DFT results

According to DFT-HSE06, the (110) surface of InGaNAs [Pmc21] (6.6 Å film) has a calculated VBM–CBM gap of 1.61 eV.